Relaxed structures from a DFT study of the ligand transfer F* + SiCl2(CH3)2 → Cl* + SiFCl(CH3)2, which hands Cl to a top Ca atom (originally bonded to 7 F) on CaF2(111)

They can include metastable forms and reference structures, such as a clean host or a free molecule. Learned potentials proposed many of the starting structures, and made any amorphous part.

A slab (C2Ca36Cl2F72H6Si), relaxed in r2SCAN+rVV10 with the first 24 atoms held:
119
Lattice="13.2681 0 0 6.634 11.4905 0 0 0 27.5" pbc="T T F"
F -0.001 0 6.001
F 6.634 0 6
F 3.317 1.915 6
F 9.951 1.915 6.001
F 6.633 3.83 6
F 13.267 3.83 6.002
F 3.317 5.744 6
F 9.951 5.745 6
F 6.634 7.66 6.001
F 13.268 7.66 6.001
F 9.951 9.575 6.001
F 16.585 9.576 6.001
Ca 2.211 -0.001 6.802
Ca 8.845 0 6.802
Ca 5.528 1.914 6.802
Ca 12.162 1.915 6.802
Ca 2.211 3.83 6.802
Ca 8.845 3.83 6.802
Ca 5.528 5.745 6.802
Ca 12.162 5.745 6.802
Ca 8.845 7.66 6.802
Ca 15.479 7.66 6.802
Ca 5.528 9.575 6.802
Ca 12.162 9.575 6.802
F 4.426 0.004 7.593
F 1.107 1.914 7.589
F 7.74 1.914 7.593
F 4.423 3.831 7.588
F 11.058 3.826 7.59
F 7.743 5.749 7.598
F 14.372 5.745 7.588
F 11.051 7.66 7.597
F 17.686 7.659 7.589
F 7.742 9.57 7.597
F 14.371 9.578 7.592
F 17.691 11.489 7.587
F 8.845 0 9.132
F 5.536 1.928 9.138
F 12.171 1.902 9.134
F 2.211 3.83 9.13
F 8.843 3.829 9.133
F 5.532 5.744 9.133
F 12.159 5.748 9.132
F 15.461 7.664 9.134
F 5.532 9.573 9.132
F 12.157 9.573 9.136
F 8.849 11.486 9.133
F 8.845 7.659 9.152
Ca 4.435 0.009 9.926
Ca 1.113 1.908 9.919
Ca 7.74 1.912 9.933
Ca 4.424 3.837 9.918
Ca 11.061 3.82 9.912
Ca 14.366 5.746 9.916
Ca 7.745 5.75 9.938
Ca 11.044 7.659 9.936
Ca 17.679 7.659 9.908
Ca 7.746 9.566 9.936
Ca 14.359 9.585 9.93
Ca 17.696 11.485 9.913
F 6.636 0.004 10.721
F 3.32 1.918 10.704
F 9.954 1.909 10.702
F 6.651 3.848 10.734
F 13.272 3.828 10.7
F 9.961 5.715 10.716
F 16.574 5.752 10.692
F 6.607 7.658 10.718
F 13.24 7.663 10.729
F 9.962 9.598 10.722
F 16.579 9.575 10.693
F 6.654 11.467 10.724
F 14.372 1.916 12.243
F 11.082 3.791 12.248
F 4.408 3.858 12.228
F 14.37 5.746 12.244
F 17.648 7.657 12.242
F 17.705 11.485 12.23
F 4.446 0.033 12.266
F 7.754 1.902 12.268
F 7.778 5.812 12.294
F 10.972 7.644 12.281
F 7.77 9.508 12.292
F 14.371 9.583 12.264
Ca 3.325 1.944 13.036
Ca 9.967 1.889 13.034
Ca 13.284 3.81 13.037
Ca 16.561 5.741 13.032
Ca 13.243 7.655 13.041
Ca 16.573 9.577 13.01
Ca 6.646 11.475 13.049
Ca 6.64 0.027 13.116
Ca 6.64 3.849 13.051
Ca 9.998 5.657 13.056
Ca 6.538 7.659 13.058
Ca 9.993 9.656 13.054
F 2.215 0.035 13.813
F 12.174 1.89 13.848
F 5.511 1.991 13.797
F 8.861 3.793 13.822
F 15.474 3.836 13.84
F 5.49 5.742 13.821
F 12.188 5.717 13.824
F 12.163 9.552 13.804
F 18.757 9.583 13.824
F 15.462 7.665 13.853
F 15.544 11.467 13.859
Cl 8.848 7.657 14.673
F 6.627 0.056 15.567
H 14.508 8.698 15.74
H 12.808 8.679 16.268
H 16.184 11.346 16.351
C 13.821 8.98 16.544
Si 13.868 10.791 16.862
C 8.89 0.025 17.204
H 8.814 1.101 17.371
H 14.111 8.428 17.44
H 15.972 11.066 18.092
Cl 12.575 11.254 18.385
